Calculated properties

When Cs4V2O3(SO4)4 (P-1) is calculated with r2SCAN+SOC, the valence spin splitting is 0.00 meV, the valence spin splitting coefficient α is 0.00 eV Å, the conduction spin splitting is 0.00 meV and the conduction spin splitting coefficient α is 0.00 eV Å.